Computed values

Compound  Symmetry  Case  Method  Remark  ħω_p of the lowest plasmon (most conductive polarisation or polarisation average) [eV]
LiPt2Ga4  R-3m  -  r²SCAN, for the best-conducting or the mean polarisation  above a zero of ε1 at 2.63 eV that is too damped to count  14.51
Nb4O3N  Pm-3m, cubic  -  r²SCAN, for the best-conducting or the mean polarisation  above a zero of ε1 at 0.65 eV that is too damped to count  4.84
CaY6Bi2MgSe6  Fm-3m, cubic  -  r²SCAN+rVV10, for the best-conducting or the mean polarisation  -  1.68
AgZnSe2  P-4m2  -  r²SCAN, for the best-conducting or the mean polarisation  -  1.97
InSb4Te7  P-3m1, trigonal  -  r²SCAN+rVV10, for the best-conducting or the mean polarisation  above a zero of ε1 at 0.22 eV that is too damped to count  16.09
CaRhSn2  Cmcm, orthorhombic  -  r²SCAN, for the best-conducting or the mean polarisation  above a zero of ε1 at 1.67 eV that is too damped to count  14.65
TaRuSi  Pnma, orthorhombic  -  r²SCAN, for the best-conducting or the mean polarisation  above a zero of ε1 at 0.83 eV that is too damped to count  22.56
Na12MgZn12In4Ge16  I-43m, cubic  -  r²SCAN, for the best-conducting or the mean polarisation  above a zero of ε1 at 0.13 eV that is too damped to count  12.70
CaCd2  P63/mmc  -  r²SCAN, for the best-conducting or the mean polarisation  -  8.96
Ta2Zn3Al14Ge  P21/m, monoclinic  -  r²SCAN, for the best-conducting or the mean polarisation  -  16.77
Sc4HfTiN6  C2, monoclinic  -  r²SCAN, for the best-conducting or the mean polarisation  above a zero of ε1 at 1.93 eV that is too damped to count  14.36
TaNb2N4  P4/mmm, tetragonal  -  r²SCAN, for the best-conducting or the mean polarisation  -  1.80
Ag5In12Sn  I422  -  r²SCAN, for the best-conducting or the mean polarisation  -  10.75
Cu5HgSn2Te4Se4  P-42m, tetragonal  wavelength: 633, thickness: 10  r²SCAN, for the best-conducting or the mean polarisation  above a zero of ε1 at 0.77 eV that is too damped to count  15.46
GaMo4O6  P4/mbm, tetragonal  -  r²SCAN, for the best-conducting or the mean polarisation  above a zero of ε1 at 1.18 eV that is too damped to count  12.84
Co2Ti10N5TeI2  P-4m2, tetragonal  wavelength: 555, thickness: 200  r²SCAN, for the best-conducting or the mean polarisation  above a zero of ε1 at 1.86 eV that is too damped to count  13.96